At the r²SCAN level, the recoil ejection of Br from the surface of (100) germanium substrate, originally bare with buckled dimers in a p(2×2) pattern, that has taken up 4.7 × 10¹⁴ Br atoms cm⁻² (T = 0 K, cell area A = 1.28 nm², outward recoil ⊥ surface, outermost Br bound to 1 surface Ge) shows a Br–Ge bond length to the surface before the recoil of 2.32 angstrom and a q(Br) of the kicked atom (Bader partitioning, before recoil) of -0.41 e.